rutile SnO2, Co_Sn, net spin 2 μB at charge +1 and 1 μB at charge 0 / r2SCAN + one-dimensional multiphonon theory with HSE06 coupling (remark: the spin is unsure; one charge would lose its carrier to a band; other routes probably dominate; such values missed their lab check badly, and real capture can be far faster) / direct multiphonon-emission cross section for valence-band hole capture at 300 K, q = 0: 4.5e-21 cm²
ZB GaAs, V_As-Se_As complex, net spin 0 μB at charge 0 and 1 μB at charge -1 / HSE06 + one-dimensional multiphonon theory (remark: one charge is never the lowest (negative U); the same atoms are lower as another defect; it has rearranged away from the named sites; one vibration describes it poorly; depends on where the coupling is taken; such values missed their lab check badly, and real capture can be far faster) / direct multiphonon electron capture cross-section at 300 K, charge state 0: 1.9e-21 cm² / direct multiphonon electron capture cross-section at 150 K, charge state 0: 2.8e-23 cm² / direct multiphonon electron capture cross-section at 450 K, charge state 0: 6.6e-21 cm² / nonradiative electron capture coefficient at 300 K, direct multiphonon emission, for a center initially in charge state 0: 9.1e-14 cm³/s / activation energy of the electron capture cross-section near 300 K, charge state 0: 0.10 eV
zincblende CdTe, Sb_Cd, net spin 0 μB at charge +1 and 1 μB at charge 0 / DD-r2SCAN + one-dimensional multiphonon theory with HSE06 coupling (remark: one vibration describes it poorly; other routes probably dominate; such values missed their lab check badly, and real capture can be far faster) / direct multiphonon electron capture cross-section at 300 K, charge state +1: 7e-15 cm²
beta-Si3N4 in P63/m, O on N's site next to a vacancy of N, on the N site with 3 Si neighbours at a mean 1.73 Å and the N site with 3 Si neighbours at a mean 1.74 Å, net spin 0 μB at charge 0 and 1 μB at charge -1, in a metastable form at charge -1 / r2SCAN + one-dimensional multiphonon theory with HSE06 coupling (remark: from an extrapolated curve; such values missed their lab check badly, and real capture can be far faster) / direct multiphonon electron capture cross-section at 300 K, charge state 0: 1.8e-16 cm²
α-GaN, Ge_Ga-F_N complex, net spin 0 μB at charge +3 and 1 μB at charge +2 / DD-r2SCAN + one-dimensional multiphonon theory with HSE06 coupling (remark: one charge is never the lowest (negative U); the pair isn't bound at some charges; one vibration describes it poorly; from an extrapolated curve; near or past the s-wave limit, so it only shows fast capture; such values missed their lab check badly, and real capture can be far faster) / direct multiphonon electron capture cross-section at 300 K, charge state +3: 4.1e-12 cm²
4H-SiC in P63mc, #186, Y_Si, on the quasi-cubic site of Si, net spin 0 μB at charge +1 and 1 μB at charge 0 / HSE06 + one-dimensional multiphonon theory (remark: the spin is unsure; may be a broken-symmetry spin state; the carrier changes its orbital on the way; from an extrapolated curve; such values missed their lab check badly, and real capture can be far faster) / direct multiphonon-emission cross section for valence-band hole capture at 300 K, q = 0: 2.3e-15 cm² / direct multiphonon-emission cross section for valence-band hole capture at 150 K, q = 0: 2.5e-15 cm² / direct multiphonon-emission cross section for valence-band hole capture at 450 K, q = 0: 2.1e-15 cm² / hole capture coefficient Cp at 300 K by direct multiphonon capture, initial charge state 0: 2.1e-08 cm³/s / local Arrhenius activation energy of the cross-section for capturing a hole at charge 0, near 300 K: 0.00 eV
cubic Sc2O3 in Ia-3, #206, Mg_Sc, on the Sc site with 6 O neighbours at a mean 2.12 Å, net spin 1 μB at charge 0 and 0 μB at charge -1, in a metastable form at charge -1 / r2SCAN + one-dimensional multiphonon theory with HSE06 coupling (remark: the same atoms are lower as another defect; from an extrapolated curve; near or past the s-wave limit, so it only shows fast capture; such values missed their lab check badly, and real capture can be far faster) / direct multiphonon-emission cross section for valence-band hole capture at 300 K, q = -1: 5e-15 cm²
diamond cubic Si in Fd-3m, Au on Si's site next to interstitial C, net spin 2 μB at charge +1 and 1 μB at charge 0 / HISS + one-dimensional multiphonon theory with HSE06 coupling (remark: the same atoms are lower as another defect; the spin is unsure; from an extrapolated curve; such values missed their lab check badly, and real capture can be far faster) / direct multiphonon-emission cross section for valence-band hole capture at 300 K, q = 0: 4e-14 cm²
monoclinic Ga2O3, V_O-C_O complex, on the O site with 3 Ga neighbours at a mean 1.91 Å and the O site with 4 Ga neighbours at a mean 2.01 Å, net spin 0 μB at charge 0 and 1 μB at charge -1 / r2SCAN + one-dimensional multiphonon theory with HSE06 coupling (remark: one charge is never the lowest (negative U); one vibration describes it poorly; the host also self-traps holes; other routes probably dominate; such values missed their lab check badly, and real capture can be far faster) / direct multiphonon-emission cross section for valence-band hole capture at 300 K, q = -1: 5.2e-22 cm²
zincblende ZnS, Au_Zn, net spin 1 μB at charge 0 and 0 μB at charge -1 / r2SCAN + one-dimensional multiphonon theory with HSE06 coupling (remark: from an extrapolated curve; other routes probably dominate; such values missed their lab check badly, and real capture can be far faster) / direct multiphonon-emission cross section for valence-band hole capture at 300 K, q = -1: 1.1e-16 cm²
rutile GeO2 in P42/mnm, #136, N_O, net spin 0 μB at charge +5 and 1 μB at charge +4, in a metastable form at charge +4 / r2SCAN + one-dimensional multiphonon theory with HSE06 coupling (remark: it has rearranged away from the named sites; the same atoms are lower as another defect; an unsure charge correction; from an extrapolated curve; near or past the s-wave limit, so it only shows fast capture; such values missed their lab check badly, and real capture can be far faster) / direct multiphonon electron capture cross-section at 300 K, charge state +5: 1.3e-11 cm²
alpha-Al2O3 in R-3c, Re on Al's site, net spin 3 μB at charge +1 and 2 μB at charge 0 / r2SCAN + one-dimensional multiphonon theory with HSE06 coupling (remark: from an extrapolated curve; other routes probably dominate; depends on where the coupling is taken; such values missed their lab check badly, and real capture can be far faster) / direct multiphonon electron capture cross-section at 300 K, charge state +1: 5.3e-21 cm²